Calculated properties

Within r²SCAN+rVV10, regular Si-O bond near the a-HfO2/a-SiO2 interface (1.3 Å into the amorphous SiO2 from interface 1, total charge 0, reaction: Si-O + H2O → Si-OH + H-O) (remark: one path at one site in one model; not checked against measurements) is found to have an initial-state energy relative to the isolated neutral site and gas-phase H2O of -0.59 eV, an ETS − E(site⁰) − E(H2O, gas) of 2.92 eV and an EFS − E(site⁰) − E(H2O, gas) of 1.96 eV.
a regular Si-O bond near the interface of nitrided SiO2 on 4H-SiC(11-20) (0.7 Å into the amorphous SiO2 from interface 1, total charge 0, reaction: Si-O + H2O → Si-OH + H-O) was studied in RPBE (remark: one path at one site in one model; may include a change elsewhere in the stack; not checked against measurements), where its initial-state energy relative to the isolated neutral site and gas-phase H2O equals 1.57 eV, its ETS − E(site⁰) − E(H2O, gas) equals 2.58 eV and its EFS − E(site⁰) − E(H2O, gas) equals 2.30 eV.
a regular Si-N bond near the interface of nitrided SiO2 on Si(001) (1.5 Å into the amorphous SiO2 from interface 1, total charge 0, reaction: Si-N + H2O → Si-OH + H-N) was studied in HISS (remark: one path at one site in one model; not checked against measurements), where its initial-state energy relative to the isolated neutral site and gas-phase H2O equals 0.65 eV, its ETS − E(site⁰) − E(H2O, gas) equals 2.00 eV and its EFS − E(site⁰) − E(H2O, gas) equals 0.85 eV.